r2SCAN run on ScMg6Ag [P4/mmm] finished: reflectance (450 nm) = 71 %, reflectance (550 nm) = 71 %, reflectance (633 nm) = 73 %, reflectance (650 nm) = 73 %
r2SCAN+rVV10 run on Hg3PuSe2Cl6 [C2/m, No. 12] finished: distance to the next valence band of its spin = 0.06 eV